Computed values

Task: estimate the r2SCAN+rVV10 result for ordered Mg0.5Hg0.5Se0.5S0.5 (R3m).
Answer: theoretical density 5.44 g/cm^3, decomposition energy (negative if stable) 99 meV atom⁻¹ and E_coh per atom 2.96 eV per atom